Calculated properties

Formula & Symmetry & Case & Functional & Remark & Result \\
\hline
CH6N4O4 & P21/c, No. 14 & under 4 GPa & DD-r²SCANH & doubtful: the step to a band edge, which was taken from another method's bands, may not hold here & calculated band-gap energy 4.9 eV \\
CoPt2Cu3 & Pmmm & - & OFR2 & - & D(E) averaged from about 0.2 eV below to about 0.2 eV above E_F 0.577 states/eV per atom; DOS spin polarization near E_F -35.20 %; maximum spin magnetic moment on a single atom 1.942 Bohr magnetons \\
ZrSrO3 & Cmcm, No. 63 & applied [100]–[001] shear of +3.6% & DFT-HSE06 & - & calculated band-gap energy 5.1 eV \\
PtSrTeO6 & P312, No. 149 & - & DFT-r2SCAN & - & orientationally averaged effective hole mass (harmonic average) 3.374 mₑ; G_VRH 47.77 GPa; VRH-averaged elastic modulus E 124.9 GPa; elastic modulus C11 227.5 GPa; elastic modulus C12 119.5 GPa \\